First-principles data

Ni(CH3CH(CH3)NC(CH2)NCH(CH3)CH3)(iPr-amd) adsorbed on Si-terminated NiSi2(111) (iPr-amd: N,N'-diisopropylacetamidinate) was studied in rev-vdW-DF2, where its maximum Ni–N bond distance in the adsorbate equals 2.10 Å.
Within r2SCAN-D4//ωB97X-D3(BJ), gaseous TaCl4(OiPr) (name: tetrachloro(isopropoxo)tantalum) (remark: not checked against measurements) is found to have a vertical IP of 9.96 eV, an adiabatic ionization energy (AIE) of 9.41 eV, an electron affinity (vertical) of 1.55 eV, an adiabatic electron affinity (EA_a) of 1.85 eV and a first VDE of the corresponding monoanion of 2.13 eV.
The initial uptake of MoCl5 after the inhibitor tris(dimethylamino)(methyl)silane (100 Pa; a full layer wherever it stays) on clean W(110) vs. a-Si3N4 bearing 4.3 NH2/nm² and 4.3 NH/nm² (precursor gas at 10 Pa) was studied in transition-state theory on rev-vdW-DF2//r2SCAN+rVV10 (no better than guessing on published processes) (remark: this method missed its lab check on sticking probabilities; first steps on ideal surfaces, not a film's selectivity; one patch of a glass that a learned potential made; the slab has a lower form; this approach missed its lab check on selectivity; uptake on Si3N4 may be too high; uptake on W(110) may be too high), where its log10 of the uptake rate ratio of W(110) to Si3N4 at 250 °C equals 0.0 and its log10 of the uptake rate ratio of W(110) to Si3N4 at 400 °C equals 0.5.
Within harmonic transition-state theory on rev-vdW-DF2, the reaction Al(CH3CH(CH2)CH3)2(EtCp)* → Al(CH3CH(CH2)CH3)(EtCp)* + CH3CH(CH2)CH3* on Al/Ni-terminated NiAl(110) (remark: this method missed its lab check on barriers) is found to have a log10 of the rate constant of the forward reaction in s⁻¹ at 200 °C of 10.7, a log10 of the rate constant of the forward reaction in s⁻¹ at 300 °C of 11.1, a log10 of the rate constant of the forward reaction in s⁻¹ at 400 °C of 11.3, a log₁₀(k_−1/s⁻¹), reverse step, per site with θ = 1 for each reacting adsorbate, T = 300 °C of 7.7 and a log10 of the reactive sticking probability at 300 °C of 0.0.
the gas-phase dissociation P(NMe2) → P + NMe2 was studied in r2SCAN-D4//ωB97X-D3(BJ) (remark: not checked against measurements), where its D_0 equals 2.67 eV.
Within r2SCAN meta-GGA, a Ga atom (bonded to 5 O; 3.41 Å from the defect) at interstitial H (charge -1; as H on metal; nearest metals Zn at 1.6 Å, Zn at 1.8 Å, In at 2.7 Å, In at 2.7 Å and Zn at 3.2 Å) in glassy InGaZnO4 (remark: not checked against measurements; a learned potential made the glass; usually not the lowest form at this charge; includes a lasting rearrangement of the glass; without the cell's charged background, about 0.2 eV higher per unit of positive charge; with the core hole its sign may differ) is found to have a ΔE_B(Ga 1s, initial state) with respect to the pristine-film Ga average of -0.16 eV and an initial-state ΔBE(Ga 1s) vs. the same atom without the defect of -0.01 eV.
WF6 adspecies on the Si termination of tetragonal WSi2(112) was studied in detailed balance with unit sticking on RPBE//rev-vdW-DF2 (remark: the same calculation in rev-vdW-DF2 missed its lab check on binding energies), where its log10 of the desorption rate constant in s⁻¹ at 200 °C equals 13.0, its log10 of the desorption rate constant in s⁻¹ at 300 °C equals 13.3 and its log10 of the desorption rate constant in s⁻¹ at 400 °C equals 13.5.
the reaction SiH2Cl2* → SiHCl2* + H* on Ni/Si-terminated NiSi(111) precovered with 1.9 acac per nm² (1.54 nm² cell, acac: acetylacetonate) was studied in RPBE//rev-vdW-DF2 (remark: the reactant is unbound in this method, so this means little), where its E_a from the adsorbed reactant equals 0.04 eV.
Within PBEsol (partly with r2SCAN force constants) + T-matrix and Boltzmann transport, Ga on Be's site in wurtzite BeO (space group P63mc) (charge +1, no free-carrier scattering, 1e20 defects/cm³, averaged over directions) (remark: the same calculation in r2SCAN missed its lab check on dopants that give free carriers; the defect's scattering is probably a little low) is found to have a phonon thermal conductivity k_ph at room temperature for a Casimir length of 20 nm of 45.5 W/mK, a phonon thermal conductivity k_ph at room temperature for a Casimir length of 100 nm of 98.2 W/mK and a phonon thermal conductivity k_ph at room temperature for a Casimir length of 1000 nm of 147 W/mK.
Within r2SCAN on a learned potential's geometries, a single C atom inserted into amorphous Ta4N5 (ensemble average over cells) (remark: a learned potential made the glass; too high, as those sites weren't relaxed in DFT) is found to have a median energy of its other sites above the most stable of 3.21 eV.
vacant S site in free-standing monolayer 1T-SnS2 was studied in HSE06 hybrid DFT, where its stable charge state, max. equals 2 e and its lowest stable charge state equals 0.00 e.
Within r2SCAN on HSE06 geometries, an oxygen divacancy (Va_O–Va_O) in hexagonal La2O3 (charge -3, spin 3/2, on the O site with 4 La at a mean 2.39 Å and the O site with 4 La at a mean 2.39 Å, about C2h symmetry, nucleus: O with 4 La at 2.35 to 2.45 Å, 4.59 Å from the atom with the most spin, mean of 2 alike) (remark: the ground state is unsure; in a test radical the isotropic part was over 25% off the all-electron value) is found to have an isotropic ¹⁷O hyperfine constant A_iso of -1.10 MHz and an A_dip(¹⁷O) (A∥ = A_iso + 2A_dip) of -0.87 MHz.
An O atom (bonded to 2 Si at 1.64 to 1.65 Å and 1 Hf at 2.48 Å; 1.7 Å from the defect's centre; 0.7 Å into the amorphous SiO2 from the interface) at an O vacancy (charge +2; 0.2 Å into the monoclinic HfO2 from the interface) in a stack of monoclinic HfO2(001) on amorphous SiO2 was studied in r2SCAN ΔSCF on HSE06 geometries (remark: atoms' shifts narrowly missed their lab check; one small model of the interface; includes a wider rearrangement of the stack; atoms move off their sites; the defect has rebonded away from its first site; not converged with the cell's size), where its O 1s binding energy shift with respect to the same atom without the defect equals 1.97 eV.
Within ωB97X-D3(BJ), gaseous Co(CO)2(NO)⁻ (doublet, anion of: dicarbonyl(nitrosyl)cobalt) is found to have a Co(center)–C(ligand) distance of 1.757 Å, an interatomic distance d(Co-N) of 1.711 Å, a C-Co-C bond angle of 100 ° and a ∠C–Co–N of 130 °.
The reaction Si-CH3 + H2 → Si-H + CH4 of one molecule with one Si-CH3 bond in hydrogenated amorphous silicon carbon nitride (SiCN:H) with 39 at.% H (model composition Si36N22C28H54) (3-bond average, typical sites) was studied in r2SCAN+rVV10 (remark: this method missed its lab check on reaction energies; the glass is a bond-switching model), where its overall reaction energy from the separated molecule and glass to the reacted glass and gaseous by-product (negative if exothermic) equals -0.21 eV.
a free-standing (001) film of 6 cation layers cut from polar orthorhombic (Pca21) ZrO2 (polar axis c, with 1 × (O replaced by N on the positive face and O replaced by F on the negative face) per 27 Å² cell) was studied in r2SCAN+rVV10 (remark: not checked against measurements; rough, as the bare film leaves this phase), where its energy change from the bare film (per pair of charges put on the faces, taking up HF and NH3 and giving off H2O, negative if favorable) equals 1.771 eV.
Zirconium incorporated on the silicon sublattice (Zr_Si) in β-Si3N4 (space group #176) (charge -1, spin 1/2, about Cs symmetry, nucleus: Si with 4 N at 1.66 to 1.77 Å, 2.94 Å from the atom with the most spin) was studied in HSE06 hybrid DFT (remark: the isotropic part lacks core polarization), where its isotropic ²⁹Si hyperfine parameter A_iso equals -24.2 MHz and its anisotropic part b of the silicon-29 hyperfine interaction (where A∥ = a + 2b) equals -0.80 MHz.
substitutional P at a lattice site 2.3 Å below the stepped Ru(10-15) surface was studied in BEEF-vdW on rescaled rev-vdW-DF2 geometries (remark: the same calculation in rev-vdW-DF2 missed its lab check on pure metals), where its reaction energy of P-for-Ru substitution by PH3 gas, with 3/2 H2(g) and solid Ru as by-products equals -0.28 eV and its ΔE_seg (this site minus the equivalent site at 3.9 Å depth) equals -0.59 eV.
the gas-phase electron-impact dissociative ionization e + CFCl2 → CCl2⁺ + F + 2e was studied in ωB97M-V//ωB97X-D3(BJ) (remark: not checked against measurements), where its thermochemical threshold at 0 K equals 13.31 eV.
Within r2SCAN meta-GGA, an O atom (bonded to 4 In; 3.26 Å from the defect) at interstitial H (charge -1; as a hydroxyl; nearest metals Zn at 2.4 Å, Zn at 2.5 Å, In at 2.7 Å, In at 2.7 Å and In at 3.5 Å) in a-InZnO (In:Zn = 5:1) (remark: not checked against measurements; a learned potential made the glass; it may ionize in a larger cell; metals trap two of the electrons, and in HSE06 such forms are almost never as stable as charge +1; includes a lasting rearrangement of the glass; without the cell's charged background, about 0.2 eV higher per unit of positive charge; with the core hole its sign may differ) is found to have a ΔE_B(O 1s, initial state) with respect to the pristine-film O average of 0.14 eV and an initial-state ΔBE(O 1s) vs. the same atom without the defect of -0.23 eV.
Within HISS, Ir on Si's site in α-quartz SiO2 (space group P3221) (net spin 1 μB at charge -2 and 2 μB at charge -3, in a metastable form at charge -2) (remark: the spin is unsure; an unsure charge correction) is found to have a mass-weighted displacement ΔQ between charge states -2 and -3 of 4.39 amu^½ Å and a maximum ionic displacement between the -2 and -3 charge states of 0.36 Å.
Within r2SCAN meta-GGA, a free-standing 0.55 nm diameter [110] nanowire of Ag (space group Fm-3m) (4 atoms per repeat) (remark: this method missed its lab check on elements' work functions) is found to have a work function Φ of 4.33 eV.
A Cl atom (bonded to Si; one of 5 alike) of intact adsorbed Si2Cl6 on Ir(111)-(2×2)-O (θ = 1/4, fcc sites) (areal coverage of 0.98 per square nanometer) was studied in r2SCAN on r2SCAN+rVV10 geometries (remark: at best metastable, as a reacted form is lower; a charge-transfer final state, so the main line may lie higher), where its Bader charge on Cl in the core-hole state, including the charge of the hole equals -0.05 e and its gain in QTAIM electron population of the adsorbate due to the core hole (exaggerates the charge transfer) equals 0.50.
Ru(CH3)Cl(CO)3* on Al-terminated RuAl(100) was studied in rev-vdW-DF2 (remark: some starts fell apart, so it may be short-lived), where its Bader net charge Q_ads equals -1.81 e, its ΔWF on adsorption, 1.07 nm² per adsorbate equals 0.89 eV and its top harmonic vibrational frequency of the adsorbed species equals 3016 cm^-1.